Computed values

crystal & space group & functional & ΔE$_{mix}$ vs. Amm2 Ga$_{4}$PAs$_{3}$ and Amm2 Al$_{4}$PAs$_{3}$ [meV per atom] \\
\hline
Al2Ga2PAs3 & Amm2 & PET-OMAD-S (machine-learned potential) & 4.314 \\